With optB88-vdW, we obtain for Sr4CdSnP2As2 in Pm an electron band mass of 0.29 m0.

Calculations on monoclinic SrAu2GeS2Se2 in C2, monoclinic with r2SCAN (remark: doubtful: it relaxed to a cell whose proportions differ from the given one's by over 8%) yield a frequency of the highest optical mode at Γ in the computed cell of 374.9 cm^-1.

Calculations on InGaPSb in P3m1 (-3% biaxial strain in the (0001) plane) with PBEsol yield a wavenumber of the lowest-lying optical phonon at the Brillouin zone centre (negative if imaginary) of 27.49 cm^-1.

Calculations on orthorhombic HfSSe in Pmn21, orthorhombic with r²SCAN+D3(BJ) yield an atomic volume of 24.2 Å3/atom.

Calculations on rhombohedral NaAg2ScCl6 in R-3, rhombohedral (ε_[1-100] = -1%, uniaxial) with r²SCAN+D3(BJ) yield a computed energy gap of 3.29 eV.

Calculations on trigonal SrOs2O6 in P-31m, trigonal ((0001) biaxial strain, ε = +1.5%) with r2SCAN yield an energy difference ΔE with respect to the unstrained lattice of 5.498 meV atom⁻¹ and a mean biaxial stress (tension positive) of 4.328 GPa.

With PET-OMat-S (machine-learned potential), we obtain for trigonal Ni2AgGa2 in P-3m1, trigonal a wavenumber of the lowest-lying optical phonon at the Brillouin zone centre (negative if imaginary) of 103.2 cm^-1.

With r2SCAN, we obtain for hexagonal SrPdAg4 in P-6m2, hexagonal ((10-10) biaxial strain, ε = -3%) a wavenumber of the lowest-lying optical phonon at the Brillouin zone centre (negative if imaginary) of 53.00 cm^-1.

Calculations on monoclinic Mg4PAsI2 in P2/m, monoclinic with PET-MAD-S 1.6+D3(BJ) (machine-learned potential) yield an E_form of -0.99 eV/atom.

With TASK, we obtain for hexagonal RbLuO2 in P63/mmc, hexagonal an electron band mass of 0.60 m0.

With MEAM (force field), we obtain for L12 TiCo3 (-3.6% (111) biaxial strain, out-of-plane dimension fixed) a wavenumber of the lowest-lying optical phonon at the Brillouin zone centre (negative if imaginary) of 185.4 cm^-1.

Calculations on rhombohedral Ta2W4Nb in R-3m, rhombohedral with PET-OMat-S (machine-learned potential) yield a wavenumber of the lowest-lying optical phonon at the Brillouin zone centre (negative if imaginary) of 121.7 cm^-1.

With LDA, we obtain for half-Heusler LuPtBi an E_form of -1.01 eV/atom.

Calculations on monoclinic HgP2 in C2/m, monoclinic with PBEsol (remark: doubtful) yield a lattice constant c of 7.804 angstrom and an interaxial angle β in the conventional cell of 101.3 degrees.

With r2SCAN, we obtain for orthorhombic Al2B3N4As in Imm2, orthorhombic an E_form of -0.72 eV/atom.

With PBEsol, we obtain for ScTiIrGa in P4mm an atomic volume of 16.2 Å3/atom.

Calculations on Al5PAsSb3 in Imm2 (at 1 GPa) with PET-OMAD-S (machine-learned potential) yield an atomic volume of 25.5 Å3/atom.

Calculations on orthorhombic Mg3WAs3 in Cmcm, orthorhombic with r²SCAN+rVV10 (remark: doubtful: it includes the strain energy of another functional's geometry) yield an E_form of -0.10 eV/atom.

Calculations on tetragonal VCo3Al2 in P4/mmm, tetragonal with PBEsol yield a density of electronic states g(E) within roughly 0.2 eV on either side of the Fermi level of 0.731 states/eV per atom, a spin polarisation in the vicinity of the Fermi level of 65.14 % and a largest atomic spin magnetic moment of 0.697 μ_B.

Calculations on tetragonal RuPt in P4/mmm, tetragonal with HSE06 yield an atomic volume of 14.1 Å3/atom.

Calculations on cubic antiperovskite Sr3GeO with HSE06 yield a computed lowest direct bandgap of 0.258 eV.

With OFR2, we obtain for tetragonal MoPt2Ag in P4/mmm, tetragonal a density of electronic states g(E) within roughly 0.2 eV on either side of the Fermi level of 0.551 states/eV per atom and an average vF of 5.236 10⁵ m/s.

Calculations on Ba2FeO3 in Immm with PET-OMat-S (machine-learned potential) (remark: without LO-TO splitting) yield a top zone-centre optical mode of 421 cm^-1.

Calculations on GaAlN2 in R3m (at 6 GPa) with G0W0+BSE yield a 589 nm refractive index with excitonic contributions included of 2.249.